Simulation summary

crystal & symmetry & case & theory & remark & result \\
\hline
clean (10$\bar{1}$0) surface of GaN & - & surface Ga atom (bonded to 3 N, and to N of the adsorbate; 0.1 Å below the adsorbate-free surface's top heavy atom) beside intact adsorbed HNMe2, adsorption density 1.01 nm⁻² & r2SCAN on r2SCAN+rVV10 geometries & - & ground-state q$_{Bader}$(Ga) 1.61 e; Q$_{Bader}$ of Ga (final state, incl. core-hole charge) 1.93 e \\
monoclinic Ga$_2$O$_3$ & - & indium atom occupying a gallium lattice site adjacent to a titanium atom occupying a gallium lattice site, Ga site (6 × O, 1.94–2.07 Å), q = +1 & DFT (r2SCAN) & - & mean Bader charge on 2 Ga atoms at 4.3 Å from the defect centre 1.92 e; mean Bader charge on 2 Ga atoms at 4.6 Å from the defect centre 2.00 e \\
clean (110) surface of GaAs & - & surface Ga atom (bonded to 3 As, and to F of the adsorbate; 0.3 Å below the adsorbate-free surface's top heavy atom) beside the adsorbed product of the step WF6 → WF5* + F*, adsorption density 0.74 nm⁻² & r2SCAN on r2SCAN+rVV10 geometries & the product may have lower forms & ground-state q$_{Bader}$(Ga) 1.07 e \\
IrSi & Pnma & added Ga atom, kick-out configuration on an Si site & DFT (r2SCAN) & - & q$_{Bader}$(Ga) 0.63 e; μ(Ga) 0 Bohr magnetons; relaxation volume 15.8 Å3; shortest Ga-Si interatomic distance 2.37 angstrom; shortest Ga-Ir interatomic distance 2.43 angstrom \\
B$_2$Ti & P6/mmm & vacancy-mediated gallium diffusion, substitutional on the Ti site, paired with V_Ti & DFT (r2SCAN) & - & Bader charge on Ga in the most stable configuration 1.14 e; local magnetic moment on Ga in the most stable configuration 0 Bohr magnetons; defect relaxation volume in the ground state 0.1 Å3; d$_{min}$(Ga-B) in the lowest-energy configuration 2.20 angstrom; d$_{min}$(Ga-Ti) in the lowest-energy configuration 2.84 angstrom \\
bare (111)-oriented platinum surface & - & Ga atom (in C2H6Ga; bonded to 2 C, and to 3 Pt of the surface) of the adsorbed product of the step GaMe3 → GaMe2* + Me*, adsorption density 0.94 nm⁻² & r2SCAN on r2SCAN+rVV10 geometries & the program warned about the relaxation's electronic state; the product may have lower forms & ground-state q$_{Bader}$(Ga) 1.11 e; Q$_{Bader}$ of Ga (final state, incl. core-hole charge) 1.23 e; core-hole-induced increase in the adsorbate's Bader electron count (overestimates CT) 0.79 \\
GaP & - & germanium atom occupying a phosphorus lattice site, charge -1, atom: Ga with 1 Ge at 2.37 Å and 3 P at 2.37 Å, 2.4 Å from the defect & DFT (r2SCAN) & - & Ga Bader charge q (ground state) 0.64 e; defect-induced change in the Bader charge on gallium -0.16 e \\
diamond-cubic Ge & Fd-3m & Ga on Ge's site next to interstitial O, at the measured lattice, charge -1, atom: Ga with 4 Ge at 2.41 to 2.43 Å, part of the defect & DFT (r2SCAN) & - & Ga Bader charge q (ground state) 0.31 e \\
hydroxyl-terminated α-Al$_2$O$_3$(0001) at a bridging OH coverage of 15.3 nm⁻² & - & Ga atom (in Cl3Ga; bonded to 3 Cl, and to O of the surface; one of 2 alike) of reacted Ga2Cl6 (split into 2 × Cl3Ga (on O)), adsorption density 0.73 nm⁻² & r2SCAN on r2SCAN+rVV10 geometries & other products may be lower & ground-state q$_{Bader}$(Ga) 1.67 e; Q$_{Bader}$ of Ga (final state, incl. core-hole charge) 1.98 e; core-hole-induced increase in the adsorbate's Bader electron count (overestimates CT) 0.19 \\
Si$_2$W & I4/mmm & gallium atom occupying a tungsten lattice site & DFT (r2SCAN) & - & q$_{Bader}$(Ga) 0.43 e; μ(Ga) 0 Bohr magnetons; relaxation volume 4.7 Å3; shortest Ga-Si interatomic distance 2.65 angstrom; shortest Ga-W interatomic distance 3.18 angstrom \\